First-principles data

Compound, Space group, Method, Result
VPu2Na3Se6, C2/m, r2SCAN, "unsigned on-site spin magnetic moment (Pu, w/ SOC) 4.41 μB; unsigned on-site spin magnetic moment (V, w/ SOC) 2.37 μB; total spin moment M_spin with spin–orbit coupling (SOC) 11.69 μB per formula unit"
Al3Cu2IrSc3, P-62m, r2SCAN, magnitude of the Cu quadrupole coupling constant 5.27 MHz; highest-frequency Cu NQR line 2.64 MHz; principal EFG component Vzz at the Al site 2.02 ×10²¹ V/m²; EFG asymmetry parameter η at the Al site 0.89; magnitude of the Al quadrupole coupling constant 7.15 MHz; highest-frequency Al NQR line 1.92 MHz
Ti4Ba3O9, C2, r2SCAN+U, magnetization M 0.00 μB/atom
InIr3Mg2, Cmmm, r2SCAN, absorptive part of the interband relative permittivity at 0.5 eV 36; absorptive part of the interband relative permittivity at 0.75 eV 12; absorptive part of the interband relative permittivity at 1 eV 6.1; absorptive part of the interband relative permittivity at 1.25 eV 5.7; absorptive part of the interband relative permittivity at 1.5 eV 7.2; absorptive part of the interband relative permittivity at 2 eV 14
Rb2Cu(H2P2O7)2·2H2O, P-1, r2SCAN+U, magnetization M 0.03 μB/atom
NpBa2Cs3O6, C2/m, r2SCAN shifted to the HSE06 gap, computed blueshift of the absorption onset from the bandgap 0.04 eV; direct optical absorption onset E_onset at 10 μm⁻¹ 5.14 eV; absorption coefficient at 589 nm from direct transitions 0.00 per μm; limiting efficiency of a 0.5-micrometre-thick solar cell based on the direct absorption spectrum 5.7 %
PuPbCl6, R-3, r2SCAN+U, "unsigned on-site spin magnetic moment (Pu, w/ SOC) 3.69 μB; total spin moment M_spin with spin–orbit coupling (SOC) 3.84 μB per formula unit"
AlNiFe2, P4/mmm, r2SCAN, volume 11.8 Å^3/atom
Zr3CuAu2Al3, P-62m, r2SCAN, reflectance at a wavelength of 450 nm 58 %; reflectance at a wavelength of 550 nm 54 %; reflectance at a wavelength of 633 nm 57 %; reflectance at a wavelength of 650 nm 56 %
BiCmBr6, C2, r2SCAN+rVV10, hole effective mass at 9° from the normal to the bc plane 1.8 m0; hole band mass in a direction inclined at 9° to [001] 2.8 m0; effective hole mass parallel to b 3.4 m0
Hf2AsSe2, R-3m, r2SCAN+rVV10, principal EFG component Vzz at the Hf site -2.38 ×10²¹ V/m²; EFG asymmetry parameter η at the Hf site 0.00; magnitude of the Hf quadrupole coupling constant 194 MHz; highest-frequency Hf NQR line 41.5 MHz; principal EFG component Vzz at the As site -2.27 ×10²¹ V/m²; EFG asymmetry parameter η at the As site 0.00
ordered SrSe0.25S0.75, C2/m, HSE06, computed direct band gap 3.67 eV; computed band gap including spin-orbit coupling 3.21 eV